{"formula": "monoclinic HfO2(001) hydroxylated to 7.6 bridging OH/nm²", "case": "reaction O-AlMe2* + H2O → O-AlMe(OH)* + CH4 (co-reactant's ligand exchange; following O-H* + AlMe3 → O-AlMe2* + CH4; the grafted Al is bonded to two O and one OH of the surface), cell area 1.06 nm²", "xc": "r2SCAN+rVV10", "zero-point correction to the activation barrier (from the adsorbed state) [eV]": -0.14, "zero-point correction to the transition-state energy (relative to the separated reactants) [eV]": 0.00, "zero-point correction to the adsorption energy before reaction [eV]": 0.14, "zero-point correction to the reaction energy (from the separated reactants to the separated products) [eV]": 0.05}
{"formula": "(NH2 + H)/Si(100)-(2×1) (one pair on each dimer, every NH2 on the same side of the row)", "case": "etch step (*Si)2(*SiH)Si(NH2) + HF(g) + H2O(g) → (*Si)2SiF(NH2) + *SiH2 + H2O(g) (HF breaking the Si-Si dimer bond, with H2O as the proton's relay), cell area 1.18 nm²", "xc": "HSE06-D3(BJ)//r2SCAN+rVV10 with a ωB97M-V cluster correction", "remark": "not checked against measurements", "co-adsorption energy of both molecules before reaction (negative if bound) [eV]": -1.28}
{"formula": "single Pd adatom at an A step (with a square microfacet) of Ti(0001)", "xc": "PBEsol", "energy at the step's foot relative to the terrace [eV]": -0.382}
{"formula": "adsorbate-free Ge(001)-(2×1) strained biaxially by −3.0% in the surface plane", "case": "neutral Ga atom on Ge's site, 1.20 nm² supercell", "xc": "r2SCAN+rVV10", "mean length of the Ga atom's bonds to the host (in the top atomic layer) [Å]": 2.48, "mean length of the Ga atom's bonds to the host (in the second atomic layer) [Å]": 2.46, "mean length of the Ga atom's bonds to the host (in the third atomic layer (between the dimer rows)) [Å]": 2.43, "mean length of the Ga atom's bonds to the host (in the third atomic layer (under a dimer row)) [Å]": 2.46, "mean length of the Ga atom's bonds to the host (in the fourth atomic layer (between the dimer rows)) [Å]": 2.42, "mean length of the Ga atom's bonds to the host (in the fourth atomic layer (under a dimer row)) [Å]": 2.40}
{"formula": "clean rutile SnO2(110)", "case": "ordered monolayer of the phosphonic acid C8H19O3P (R-PO(OH)2 → RPO3H* + H*, R = octyl, H* on a surface anion)", "xc": "rev-vdW-DF2", "remark": "not checked against measurements; sensitive to the slab's thickness; a small difference, which magnifies errors; at one density or more, not every molecule is bonded to the surface; at one density or more, a proton has passed between the heads, so the equation gives their average form", "reaction energy per added molecule (on going from 3.11 to 4.66 per nm², negative if favourable) [eV]": -1.7}
{"formula": "Cl on Se's site in free-standing monolayer InSe", "xc": "rev-vdW-DF2", "remark": "such values missed their lab check", "transition level above valence band (+1/-1) [eV]": 1.42, "transition level below conduction band (+1/-1) [eV]": 0.04, "transition level relative to the vacuum level (+1/-1) [eV]": -4.74}
{"formula": "Pt(111) clean surface", "case": "reaction C5H5* → C5H4* + H* (ligand's decomposition on a metal; following CpH → C5H5* + H), 1.07 nm² supercell", "xc": "r2SCAN+rVV10", "remark": "its electronic state is in doubt", "activation barrier [eV]": 1.41, "reverse barrier [eV]": 0.46}
{"formula": "IrSi", "sg": "Pnma", "case": "Al on Ir's site", "xc": "r2SCAN", "Bader charge of Al [e]": 2.18, "magnetic moment of Al [μB]": 0, "relaxation volume [Å³]": 3.8, "shortest Al-Si distance [Å]": 2.50, "shortest Al-Ir distance [Å]": 2.63}
{"formula": "amorphous In-Ga-Zn oxide (In:Ga:Zn = 3:1:1)", "case": "In atom (bonded to 5 O; 3.69 Å from the defect) at an O vacancy holding one H (charge -1; as H on metal; the missing O was bonded to 2 In and 2 Zn; nearest metals Zn at 1.9 Å, In at 2.2 Å, In at 2.3 Å, Zn at 2.3 Å and Zn at 3.0 Å)", "xc": "HSE06 on r2SCAN geometries", "remark": "such values missed their lab check, which had only other elements; a learned potential made the glass; it may ionize in a larger cell; metals trap two of the electrons, and in HSE06 such forms are almost never as stable as charge +1", "quadrupole coupling C_Q of ¹¹⁵In [MHz]": 157}
{"formula": "the gas-phase protolysis SiBr(NH2)3 + NH3 → Si(NH2)4 + HBr", "xc": "ωB97M-V//ωB97X-D3(BJ)", "remark": "this method missed its lab check on activation energies", "transition-state enthalpy at 298 K (relative to the separated reactants, singlet path, step 1 of 2) [kJ/mol]": 48.4}
{"formula": "H at an interstitial site in amorphous In-Ga-Zn oxide (In:Ga:Zn = 2:2:1 at. ratio)", "case": "sample average", "xc": "HSE06 (relaxed in HSE06) + transition-state theory with r2SCAN prefactors", "remark": "a learned potential made the glass; the activation energy is too high, to judge by measurements", "log10 of the defect's diffusivity in cm²/s (charge +1, at 100 °C)": -17.5, "log10 of the defect's diffusivity in cm²/s (charge +1, at 200 °C)": -14.1, "log10 of the defect's diffusivity in cm²/s (charge +1, at 300 °C)": -11.9, "log10 of the defect's diffusivity in cm²/s (charge +1, at 400 °C)": -10.4}
{"formula": "a-In–Ga–Zn–O with cation ratio In:Ga:Zn = 1:3:6", "case": "Zn atom (bonded to 5 O; 3.45 Å from the defect) at an O vacancy holding one H (charge -1; as H on metal; the missing O was bonded to 1 In, 1 Ga and 2 Zn; nearest metals Zn at 1.5 Å, Ga at 1.7 Å, Zn at 2.0 Å, In at 2.6 Å and Ga at 3.5 Å)", "xc": "LAK on r2SCAN geometries", "remark": "such values missed their lab check; a learned potential made the glass; metals trap two of the electrons, and in HSE06 such forms are almost never as stable as charge +1", "quadrupole coupling C_Q of ⁶⁷Zn [MHz]": 13.4}
{"formula": "HfSiO4", "sg": "I41/amd", "case": "Ti on Hf's site next to a vacancy of Hf, charge -1, spin 1/2, about C1 symmetry", "xc": "r2SCAN on HSE06 geometries", "remark": "this charge is never the stable one", "net spin on all the Hf atoms [electrons]": -0.01, "net spin on all the O atoms [electrons]": 1.02, "net spin on all the Si atoms [electrons]": -0.01, "net spin on all the Ti atoms [electrons]": 0.00}
{"formula": "AlAs", "sg": "F-43m", "case": "shear plane (110), shear direction [001], remaining stresses zero", "xc": "r2SCAN", "shortest Al-As distance (among the unstrained crystal's neighbours, at the highest stress) [Å]": 2.4, "longest Al-As distance (among the unstrained crystal's neighbours, at the highest stress) [Å]": 2.71}
{"formula": "Al3Sc", "sg": "Pm-3m", "case": "random substitution of aluminum by phosphorus, Al-site fraction 4%, overall site fraction 2.9/100", "xc": "PBEsol", "density [g/cm³]": 3.12, "volume change from the perfect crystal with as many sites (uncertain by 0.5 points or more) [%]": -0.7}
{"formula": "hexagonal GaN", "case": "Be–Li defect pair (Be_{i}–Li_{Ga}), charge +1, spin 1/2, about Cs symmetry, nucleus: Ga with 4 N at 1.94 to 1.95 Å, 3.49 Å from the atom with the most spin", "xc": "HSE06", "quadrupole coupling eQVzz/h of ⁶⁹Ga [MHz]": -2.38, "field-gradient asymmetry η": 0.62, "net spin on the atom (in its Voronoi cell) [electrons]": -0.002, "net s spin on the atom (in its PAW sphere) [electrons]": -0.001, "net p spin on the atom (in its PAW sphere) [electrons]": -0.001, "net d spin on the atom (in its PAW sphere) [electrons]": 0.001}
{"formula": "the aqueous cleavage of the Si-O bond of SiH(CH3)2-OSiH3 (a cluster model of a silylated oxide or low-k film) by OH⁻", "case": "3 further explicit waters, etchant at 1 mol/L, associative path", "xc": "PBE0-D3(BJ)/SMD//B3LYP-D4", "remark": "this method missed its lab check", "Gibbs energy barrier at 25 °C (largest rise from the reactants or any minimum reached first) [kJ/mol]": 60.2, "log10 of the Eyring rate per bond in s⁻¹ (25 °C, 1 mol/L of etchant)": 2.3}
{"formula": "Mn_1 on clean NiAl(110)", "xc": "transition-state theory on r2SCAN+rVV10", "remark": "this method missed its lab check on barriers", "rate per path of hopping in the easiest direction (25 °C) [s⁻¹]": 380000, "rate per path of hopping in the easiest direction (100 °C) [s⁻¹]": 1.1e+07, "rate per path of hopping in the easiest direction (250 °C) [s⁻¹]": 4.7e+08, "rate per path of hopping in the easiest direction (400 °C) [s⁻¹]": 3.8e+09}
{"formula": "pristine Co(0001)", "case": "C atom (bonded to H, 2 C and Ru, and to Co of the surface) of intact adsorbed RuCp2, coverage = 1.19/nm2", "xc": "r2SCAN+rVV10", "remark": "partly dissociated, with a bond stretched by over 18%; at best metastable, as a reacted form is lower", "bond length C-H [Å]": 1.10, "shortest bond length C-C [Å]": 1.49, "longest bond length C-C [Å]": 1.53, "bond length C-Ru [Å]": 2.22, "bond length C-Co (to the surface) [Å]": 2.21, "height above the adsorbate-free surface's top heavy atom [Å]": 2.4}
{"formula": "otherwise hydrogen-covered germanium (110) face", "case": "band of the bend of GeH bonded to three Ge (2 modes per cell) beside the reacting site before the step AsH3(g) → AsH2* + H* (at two bonded surface atoms (bare Ge and bare Ge)), 1.4 nm² surface cell", "xc": "rev-vdW-DF2", "harmonic wavenumber (intensity-weighted mean) [cm-1]": 547}
{"formula": "Si0.5Ge0.5(100)-(2×1), with one F on each dimer atom", "case": "etch step (*Ge)(*Si)(*SiF)GeF + HF(g) → (*Si)(*SiF)GeF2 + *GeH (HF breaking the Ge-Ge back bond), at the Ge that starts bonded to F at 1.75, Si at 2.40, Si at 2.47 and Ge at 2.43 Å, whose 2.43 Å bond breaks, 1.22 nm² cell", "xc": "r2SCAN+rVV10", "remark": "one random arrangement of the alloy", "zero-point correction to the activation barrier (from the adsorbed state) [eV]": -0.14, "zero-point correction to the transition-state energy (relative to the separated reactants) [eV]": -0.07, "zero-point correction to the adsorption energy before reaction [eV]": 0.07, "zero-point correction to the reaction energy (from the separated reactants to the product) [eV]": 0.01}
{"formula": "In-Ga-O in the amorphous phase (In:Ga at. ratio 3:1)", "case": "In atom (bonded to 6 O; 2.66 Å from the defect) at interstitial H (charge -1; as a hydroxyl; nearest metals In at 2.6 Å, In at 2.6 Å, In at 2.7 Å, In at 2.7 Å and In at 3.1 Å)", "xc": "LAK on r2SCAN geometries", "remark": "such values missed their lab check, which had only other elements; a learned potential made the glass; metals trap two of the electrons, and in HSE06 such forms are almost never as stable as charge +1; includes a lasting rearrangement of the glass", "quadrupole coupling C_Q of ¹¹⁵In [MHz]": 153}
{"formula": "HfZrO4", "sg": "Pc", "case": "Y–C defect pair (YZr–CO), polar orthorhombic phase, Hf and Zr in alternate (001) planes, charge +2, spin 1/2, on the O site with 2 Hf and 2 Zr at a mean 2.19 Å, about C1 symmetry, nucleus: Hf with 7 O at 2.03 to 2.27 Å, 3.23 Å from the atom with the most spin", "xc": "r2SCAN on HSE06 geometries", "remark": "the isotropic part lacks core polarization", "isotropic ¹⁷⁷Hf hyperfine coupling a [MHz]": 30.4, "axial ¹⁷⁷Hf hyperfine coupling b (A∥ = a + 2b) [MHz]": 1.78}
{"formula": "0.25 ML O(hcp)/Ru(0001)-(2×2)", "case": "C atom (bonded to 3 H and N; one of 8 alike) of intact adsorbed Hf(NMe2)4, coverage = 0.99/nm2", "xc": "r2SCAN ΔSCF on r2SCAN+rVV10 geometries", "remark": "not checked against measurements", "core-level C 1s binding-energy shift (relative to C bonded to 3 H and N in gaseous Hf(NMe2)4, a mean over 8 such atoms, after adding the adsorbate-free surface's work function) [eV]": -0.73, "initial-state part of the C 1s shift (relative to C bonded to 3 H and N in gaseous Hf(NMe2)4, a mean over 8 such atoms, after adding the adsorbate-free surface's work function) [eV]": 1.06, "final-state (screening) part of the C 1s shift (relative to C bonded to 3 H and N in gaseous Hf(NMe2)4, a mean over 8 such atoms, after adding the adsorbate-free surface's work function) [eV]": -1.79}
{"formula": "rutile TiO2", "sg": "P4_2/mnm", "case": "substitutional Os on the Ti site (OsTi), total magnetic moment 2 μB for q = +2 and 3 μB for q = +1", "xc": "HISS", "remark": "the carrier changes its orbital on the way; depends on the cell's size; the host also self-traps holes; such barriers missed their lab check, and real ones can be far lower", "Marcus capture barrier (hole capture at charge +1) [eV]": 0.06}
{"formula": "a-In–Ga–Zn–O with cation ratio In:Ga:Zn = 1:2:1", "case": "In atom (neighbours O at 2.07, 2.08, 2.08, 2.10 and 2.63 Å; nearest metal Ga at 2.97 Å; 2.81 Å from the defect) at interstitial H (charge +1; as a hydroxyl; nearest metals Ga at 2.3 Å, Ga at 2.4 Å, In at 2.8 Å, Ga at 2.9 Å and In at 3.0 Å)", "xc": "HSE06 ΔSCF on r2SCAN geometries", "remark": "not checked against measurements; a learned potential made the glass; includes a lasting rearrangement of the glass; without the cell's charged background, about 0.2 eV higher per unit of positive charge", "core-level In 3d binding-energy shift (relative to its element's mean in the defect-free film) [eV]": 0.53}
{"formula": "gas-phase dissociation SeMe(OSiMe3)⁺ → SeMe⁺ + OSiMe3", "xc": "ωB97M-V//ωB97X-D3(BJ)", "remark": "not checked against measurements", "dissociation energy at 0 K [eV]": 3.90}
{"formula": "low-density a-InGaZnO4 (ρ = 5.24 g/cm³)", "case": "O atom (neighbours Ga at 1.86 Å (which has 4 O), Ga at 1.86 Å (4 O), Ga at 1.88 Å (4 O)), pristine structure from quench run 7, 1 eV line broadening, absolute energy scale set by the measured peak of ZnO", "xc": "r2SCAN with a full core hole", "remark": "such values missed their lab check; a learned potential made the glass", "onset of the O K-edge absorption (where the cross-section reaches 0.25 Mb) [eV]": 533.14, "centroid of the O K-edge absorption (over 528 to 548 eV) [eV]": 539.02, "peak energy of the O K-edge absorption (1st of 2 peaks) [eV]": 535.9, "peak energy of the O K-edge absorption (2nd of 2 peaks) [eV]": 537.7}
{"formula": "a single Ni adatom at a B step (with a triangular microfacet) of Rh(111)", "xc": "r2SCAN+rVV10", "remark": "this method missed its lab check on metal adatoms; the slab's magnetism may be an artefact", "adsorption energy at the step's foot, from the free atom (negative if bound) [eV]": -4.526}
{"formula": "pristine Nb(110)", "case": "ordered monolayer of the thiol C18H38S (R-SH → RS* + ½ H2, R = octadecyl), 4.34 molecules per square nanometre, with 1 in the computational cell", "xc": "BEEF-vdW on rev-vdW-DF2 geometries", "remark": "not checked against measurements", "reaction energy per molecule (from the uncoated surface and the gas, negative if favourable) [eV]": -3.73, "work function of the uncoated surface [eV]": 4.68}
{"formula": "3C-SiC", "sg": "F-43m", "case": "Ge migration by the vacancy mechanism, path: the lowest for long-range travel, on Si's site, paired with a vacancy of Si, charge -1", "xc": "r2SCAN", "remark": "a change of spin could lower the barrier; a rival form or path lies close; not checked against measurements", "migration barrier at a hydrostatic volume change of -1.5% [eV]": 3.698, "migration barrier at a hydrostatic volume change of +1.5% [eV]": 3.702, "migration barrier at -2% biaxial strain in the (001) plane in the most favourable orientation [eV]": 3.415, "migration barrier at +2% biaxial strain in the (001) plane in the most favourable orientation [eV]": 3.498, "migration barrier at -1% strain under uniaxial stress along [110] in the most favourable orientation [eV]": 3.567, "migration barrier at +1% strain under uniaxial stress along [110] in the most favourable orientation [eV]": 3.653}
{"formula": "indium-doped ZrO2, monoclinic P21/c polymorph, 6.25% cation-site substitution, 1.56% of O sites vacant as compensation", "case": "coherent with the (001) plane of the polar phase at +2% biaxial strain, in its own most stable orientation, one SQS supercell (Zr30In2O63)", "xc": "HSE06 on r2SCAN+rVV10 geometries", "remark": "not checked against measurements", "energy relative to the polar Pca21 film [meV per formula unit]": -96.2}